Simulation summary

| crystal | case | functional | PAW-sphere p spin population of the atom [electrons] |
|---|---|---|---|
| monoclinic HfO$_{2}$ | Hf monovacancy paired with Si on the Hf site (V$_{\mathrm{Hf}}$–Si$_{\mathrm{Hf}}$), charge -3, spin 1/2, about C1 symmetry, nucleus: O with 3 Hf at 2.05 to 2.15 Å, 2.56 Å from the atom with the most spin | DFT-HSE06 | 0.059 |